{"compound": "tetragonal BeZn2P2", "space_group": "I-42d, no. 122", "method": "HSE06", "computed VBM–CBM gap [eV]": 1.27}
{"compound": "hexagonal BaRh6P4", "space_group": "P-6m2, no. 187", "method": "r²SCAN", "computed VBM–CBM gap [eV]": 0.00}
{"compound": "TlPbO3", "space_group": "R3c", "method": "r²SCAN", "computed VBM–CBM gap [eV]": 0.00}
{"compound": "orthorhombic Ba3HBr5", "space_group": "Amm2, no. 38", "method": "HSE06", "computed VBM–CBM gap [eV]": 4.31}
{"compound": "Li4AgCl5", "space_group": "C2/m", "method": "DD-RSH-CAM with spin-orbit coupling", "computed VBM–CBM gap [eV]": 7.22}
{"compound": "orthorhombic SrSnO3", "space_group": "Pnma, no. 62", "method": "DD-r²SCANH with spin-orbit coupling", "computed VBM–CBM gap [eV]": 4.85, "lab value": "optical gap 4.06 eV (perovskite)"}
{"compound": "rhombohedral K4TiOS3", "space_group": "R3m, no. 160", "method": "HSE06", "computed VBM–CBM gap [eV]": 3.48}
{"compound": "cubic Pd2CdIn", "space_group": "Fm-3m, no. 225", "method": "r²SCAN", "computed VBM–CBM gap [eV]": 0.00}
{"compound": "rhombohedral AgInS2", "space_group": "R-3m, no. 166", "method": "HSE06", "computed VBM–CBM gap [eV]": 0.91, "lab value": "AgInS2 (chalcopyrite, I-42d): band gap 1.87 eV (direct)"}
{"compound": "trigonal Hf2O", "space_group": "P-3m1, no. 164", "method": "r²SCAN", "computed VBM–CBM gap [eV]": 0.00}
{"compound": "cubic InI", "space_group": "Fm-3m, no. 225", "method": "HSE06", "computed VBM–CBM gap [eV]": 1.53}
{"compound": "orthorhombic YBiO2Br2", "space_group": "Pmma, no. 51", "method": "HSE06", "computed VBM–CBM gap [eV]": 4.32}
{"compound": "trigonal Tl4Al3Ge3O12Cl", "space_group": "P3, no. 143", "method": "r²SCAN", "computed VBM–CBM gap [eV]": 1.04}
{"compound": "orthorhombic BiSbSe2S", "space_group": "Pnma, no. 62", "method": "HSE06", "computed VBM–CBM gap [eV]": 1.40}
{"compound": "hexagonal Rh3InPb2", "space_group": "P-6m2, no. 187", "method": "r²SCAN+rVV10", "computed VBM–CBM gap [eV]": 0.00}
{"compound": "monoclinic Ge5Te4I2", "space_group": "Cm, no. 8", "method": "HSE06", "computed VBM–CBM gap [eV]": 1.01}
{"compound": "triclinic InGa2Se2S", "space_group": "P1, no. 1", "method": "evGW0", "computed VBM–CBM gap [eV]": 1.96}
{"compound": "triclinic InTaOF4", "space_group": "P-1, no. 2", "method": "HSE06", "computed VBM–CBM gap [eV]": 2.96}
{"compound": "tetragonal ScTi3N4", "space_group": "I4/mmm, no. 139", "method": "r²SCAN", "computed VBM–CBM gap [eV]": 0.00}
{"compound": "cubic NiSi3P4", "space_group": "P-43m, no. 215", "method": "an optimally tuned hybrid", "computed VBM–CBM gap [eV]": 0.76}
{"compound": "HfSeS", "space_group": "P3m1", "method": "HSE06", "computed VBM–CBM gap [eV]": 1.32}
{"compound": "emplectite BiCuS2", "method": "r²SCAN+rVV10", "computed VBM–CBM gap [eV]": 0.72, "lab value": "band gap 1.65 eV (approximate value)"}
{"compound": "tetragonal RbCd4Sb3", "space_group": "P4/mmm, no. 123", "method": "r²SCAN+rVV10", "computed VBM–CBM gap [eV]": 0.00}
{"compound": "monoclinic NbSe2Cl2", "space_group": "C2/m, no. 12", "method": "HSE06", "computed VBM–CBM gap [eV]": 1.62}
{"compound": "beta-Zn2P2O7", "method": "DD-r²SCANH with spin-orbit coupling", "computed VBM–CBM gap [eV]": 7.86}
{"compound": "demicheleite-(Cl) (BiSCl)", "method": "HSE06", "computed VBM–CBM gap [eV]": 2.34, "lab value": "band gap 1.89 eV (SbSI type)"}
{"compound": "orthorhombic Rh2B", "space_group": "Pnma, no. 62", "method": "r²SCAN", "computed VBM–CBM gap [eV]": 0.00}
{"compound": "rhombohedral Ca2AsCl", "space_group": "R-3m, no. 166", "method": "HSE06", "computed VBM–CBM gap [eV]": 2.05}
{"compound": "LiCu2P", "space_group": "P-3m1", "method": "HSE06", "computed VBM–CBM gap [eV]": 0.00}
{"compound": "trigonal MnSbTe2Br", "space_group": "P3m1, no. 156", "method": "r²SCAN+rVV10", "computed VBM–CBM gap [eV]": 0.91}
{"compound": "NaScIn2F6", "space_group": "Fm-3m", "method": "HSE06", "computed VBM–CBM gap [eV]": 4.20}
{"compound": "Rh2O3(II)-type Ga2O3", "method": "HSE06", "computed VBM–CBM gap [eV]": 4.30, "lab value": "Ga2O3 (β): band gap 4.6 eV (bulk sample, REELS)"}